Simulation summary

We ran G0W0 from r2SCAN (with r2SCAN's spin-orbit coupling added) on trigonal AsBeCl3Mg2 (P-3m1, no. 164) and found that its calculated least direct gap by G0W0 with spin-orbit coupling is 3.13 eV and its calculated excess of the least direct gap over the band gap by G0W0 with spin-orbit coupling is 0.63 eV. We ran G0W0 from r2SCAN (with r2SCAN's spin-orbit coupling added) on tetragonal Ca4MgSe5 (I4/m, no. 87) and found that its calculated least direct gap by G0W0 with spin-orbit coupling is 4.30 eV and its calculated excess of the least direct gap over the band gap by G0W0 with spin-orbit coupling is 0.26 eV. When tetragonal HgLiS4TlZn (I-4, no. 82) is calculated with G0W0 from r2SCAN (with r2SCAN's spin-orbit coupling added), the calculated least direct gap by G0W0 with spin-orbit coupling is 1.90 eV and the calculated excess of the least direct gap over the band gap by G0W0 with spin-orbit coupling is 0.00 eV. When orthorhombic BeO2Zn (Pmc2_1, no. 26) is calculated with G0W0 from r2SCAN (with r2SCAN's spin-orbit coupling added), the calculated least direct gap by G0W0 with spin-orbit coupling is 5.29 eV and the calculated excess of the least direct gap over the band gap by G0W0 with spin-orbit coupling is 0.00 eV.